Calculated properties

According to GGA-PBEsol, the (11-20) surface of AgCuF6 in R-3 (10.5 Å film) has an electron work function of 8.79 eV.

According to HSE, the tetragonal Y₃Ag₂In (101) surface in P4/mmm, tetragonal (6.8 Å film) has an electron work function of 3.46 eV.

At the GGA-PBEsol level, a film, in (110) orientation, of MgPtIn (about 11 Å thick, with Pb for the outermost In) shows an electron work function of 4.09 eV.

According to HSE, a film, in (100) orientation, of BaPt₂Zn₄ (about 8 Å thick (on the ordered crystal's own axes), with Mg for the outermost Zn) has an electron work function of 3.44 eV.

At the HSE level, the rhombohedral BaCa₂Zn₂Ga₂ (112̄0) surface in R3̄m, rhombohedral (9.1 Å film) shows an electron work function of 3.12 eV.

According to GGA-PBEsol, the (110) surface of V3Ir in Fm-3m (4.2 Å film) has an electron work function of 4.72 eV.

According to WC, the cubic LiTaCoGa (110) surface in F4̄3m, cubic (10.3 Å film) has an electron work function of 3.47 eV.

At the LDA level, the monoclinic Mg₄CuGa (001) surface in C2/c, monoclinic (4.8 Å film) shows an electron work function of 3.16 eV.